TlInS (Cmcm, No. 63)
functional: PBEsol
calculated band-gap energy: 0.0 eV

MnAl5 (P-62m)
functional: WC
calculated band-gap energy: 0.0 eV

TlInSeI6 (I-4)
functional: HSE06
calculated band-gap energy: 1.7 eV

La3As2S (Immm, No. 71)
functional: HSE06
calculated band-gap energy: 0.0 eV